Q: What does r2SCAN give for K2SnBrI3 (Immm)?
A: The volume is 45.6 Å³ per atom.

Task: estimate the rigid-ion Morse (force field) result for LiNbO3-type ZnTiO3 (-1.5% biaxial strain in the (0001) plane).
Answer: energy relative to the unstrained cell 5.965 meV/atom and mean in-plane stress, positive in tension -6.406 GPa

Q: What does r2SCAN give for ZnInGaHfN4 (Pm)?
A: The density is 7.468 g/cm³, the mean distance to the nearest neighbour is 1.998 Å, the lattice constant a is 4.742 Å, the lattice constant b is 3.392 Å, the lattice constant c is 6.697 Å and the β of the conventional cell is 90.04 °.

Task: estimate the LDA result for Ti2Ru3Bi2 (R3m) (on the lattice of Ti2Ru3Sb2).
Answer: theoretical smallest direct gap 0.738 eV

Q: What does PBEsol on HSE06 bands + SOC give for Al4N3P (Pm)?
A: The electron mobility at 300 K (mean over directions) is 682.3 cm²/(V s) and the hole mobility at 300 K (mean over directions) is 92.58 cm²/(V s).

Q: What does HSE06+D3(BJ) give for Ge3S4Se2 (C2/m)?
A: The theoretical smallest direct gap is 0.865 eV.

Task: estimate the LDA result for Mo2Si (I4/mcm).
Answer: lowest optical phonon at the zone centre (negative if imaginary) 148.3 cm⁻¹

Q: What does r2SCAN give for MgCd2BiClI2 (Pm)?
A: The mean electron effective mass is 0.15 electron masses.

Task: estimate the AM05 result for Cd5S2Se2Te (R3m) (remark: doubtful: it includes the strain energy of another functional's geometry).
Answer: formation energy -0.52 eV per atom

Task: estimate the SevenNet-0 (machine-learned potential) result for Ti5Ga (Cmmm) (+3% uniaxial strain along [001]) (remark: doubtful: it relaxed to a cell whose proportions differ from the given one's by over 8%).
Answer: lowest optical phonon at the zone centre (negative if imaginary) 76.91 cm⁻¹

Task: estimate the MACE-MPA-0 (machine-learned potential) result for ordered Ta0.5Nb0.5As2 (Cm) (+3% uniaxial strain along [001], other dimensions held).
Answer: lowest optical phonon at the zone centre (negative if imaginary) 111.3 cm⁻¹

Q: What does r2SCAN give for MgWRh2 (P4/mmm)?
A: The bulk modulus is 180 GPa.

Q: What does PBEsol give for AgAl2Te3I (Cm)?
A: The mean electron effective mass is 0.19 electron masses.

Q: What does PBEsol give for Na2KPS4 (I-42m) (on the lattice of Na2TlPS4)?
A: The static dielectric constant is 8.3.

Task: estimate the HSE06 result for Ti3Zn2Sn (P4/mmm) (on the lattice of Ti3Zn2Ga).
Answer: theoretical band gap 0.00 eV

Q: What does HSE06 give for LaWF6 (Fm-3m)?
A: The theoretical band gap is 0.00 eV.

Task: estimate the rVV10 result for BS (P-3m1) (on the lattice of BSe).
Answer: lowest optical phonon at the zone centre (negative if imaginary) 195.8 cm⁻¹

Q: What does PBEsol give for Ta2NbWRu2 (Cmmm)?
A: The lowest optical phonon at the zone centre (negative if imaginary) is 101.6 cm⁻¹.

Task: estimate the PBEsol result for Sr5OSe4 (I4/mmm) (at 1 GPa).
Answer: theoretical smallest direct gap 1.724 eV

Task: estimate the vdW-DF2 result for ordered Lu2Te0.5S2.5 (Pm).
Answer: mean electron effective mass 0.71 electron masses

Q: What does PBEsol give for LaGaAl (Amm2)?
A: The bulk modulus is 70 GPa.

Task: estimate the PBEsol result for Li2Cu (I4/mmm) (on the lattice of Ag2Cu) (remark: without LO-TO splitting).
Answer: highest zone-center phonon frequency 348 cm⁻¹

Q: What does DD-r²SCANH give for CsKAg2Te2 (P-3m1)?
A: The theoretical band gap is 1.35 eV.

Task: estimate the HISS result for In2SnPb (F222).
Answer: density of states within about 0.4 eV of the Fermi level 0.428 states/eV per atom and energy of mixing from InSn and InPb in the I41/amd structure 4.854 meV/atom